## Sc₆AsP₂Sb₃ in C2/m
DFT-PBEsol results
electronic density of states near the Fermi level (within about 0.4 eV): 0.276 states/eV per atom

## Zr4NiGa in P4/mcc, at 12 GPa
rev-vdW-DF2 results
electronic density of states near the Fermi level (within about 0.4 eV): 1.128 states/eV per atom